Formula, Symmetry, Theory, Remark, Magnetization M [μ_B/atom]
ZnNdAsO, "P6_3mc, no. 186", DFT (r2SCAN), 4f moments left out, 0.00
MoTaO5, "C2/c, no. 15", r2SCAN+U, the magnetic order is undecided, 0.14
SnPdS, "Pca2_1, no. 29", r2SCAN+rVV10, -, 0.00
Dy4O5S, P-3m1, DFT (r2SCAN), 4f moments left out, 0.00
Y4WN4, P4/nmm, DFT (r2SCAN), -, 0.00
Ir4Si3As2Te3, "C2, no. 5", r2SCAN+rVV10, -, 0.00
Ti2RbN3, "P-3m1, no. 164", DFT (r2SCAN), -, 0.00
NbKSe2, "P6_3/mmc, no. 194", r2SCAN+rVV10, -, 0.00
Bi2CdO6, P-31m, DFT (r2SCAN), -, 0.00
Ti4P3, I-43d, DFT (r2SCAN), -, 0.00
ScNa3Ge2Se6, "P312, no. 149", r2SCAN+rVV10, -, 0.00
Zn3Be12Cu8Ti2Sc4, "I4/mmm, no. 139", DFT (r2SCAN), -, 0.00
PtBa2H4, "Pbcm, no. 57", DFT (r2SCAN), -, 0.00
As2S9, "R32, no. 155", DFT (r2SCAN), -, 0.00
DyCsO2, "P6_3/mmc, no. 194", hybrid DFT (HSE06), 4f moments left out, 0.00
Ga5As3S3, "Pna2_1, no. 33", r2SCAN+rVV10, -, 0.00
GaTl2Pt3, "P6/mmm, no. 191", DFT (r2SCAN), -, 0.00
Fe2Mn3GeSi2, "Cmcm, no. 63", DFT (r2SCAN), -, 1.67
Ni2Co3La, "P6/mmm, no. 191", DFT (r2SCAN), the magnetic order is undecided, 0.85
RuNaO3, "P-31c, no. 163", DFT (r2SCAN), -, 0.00
cubic perovskite rubidium tantalate, -, DFT (r2SCAN), -, 0.00
Al7Cu17Sc6, "Fm-3m, no. 225", DFT (r2SCAN), -, 0.00
In3RhMgTb, "Pmma, no. 51", r2SCAN+rVV10, 4f moments left out, 0.00
Mn5Si2, Ibam, DFT (r2SCAN), -, 0.12